SrZnGa in Imm2 was studied in PBEsol, where its formation energy equals -0.38 eV atom⁻¹.